First-principles data

ordered Mg<sub>0.2</sub>Zn<sub>0.8</sub>O (space group #8), (100) biaxial strain, ε = -3.6%
functional: DFT (PBE)
remark: doubtful: the differences between the cells may be largely numerical noise or rounding
harmonic average of the effective mass of holes over crystal directions: 0.538 m_e

SnGe2WO8 (space group Cmm2)
functional: PET-MAD-S 1.6 (machine-learned potential)
remark: without LO-TO splitting
highest phonon wavenumber at q = 0 (without LO–TO splitting): 781 cm-1

In2AlN3 (space group P3m1), +2% biaxial strain in the (0001) plane, other dimensions held
functional: DFT (PBE)
calculated minimum vertical band gap: 0.269 eV

Mo1 S1 Se3 W1 (space group #31)
functional: GFN1-xTB (tight binding)
harmonic average of the effective mass of holes over crystal directions: 1.198 m_e

C5 Ge1 Si2 (space group #8)
functional: DFT (r2SCAN)
smallest first-neighbour distance of carbon: 1.577 angstrom
maximum first-shell bond length around carbon: 2.013 angstrom

ordered W<sub>0.5</sub>Mo<sub>0.5</sub>N (space group #26)
functional: DFT (LDA)
DOS within ~0.2 eV of E<sub>F</sub>: 0.415 states/eV per atom

Cu7Ni (space group Fm-3m)
functional: DFT (PBEsol)
DOS within ~0.2 eV of E<sub>F</sub>: 0.321 states/eV per atom
G<sub>Hill</sub>: 64.23 GPa
Young's modulus E in the Hill approximation: 171.5 GPa
c<sub>11</sub>: 216.9 GPa
c<sub>12</sub>: 151.5 GPa
c<sub>44</sub>: 100.7 GPa

Al2 La1 O6 Y1 (space group #155)
functional: TASK
calculated minimum vertical band gap: 5.862 eV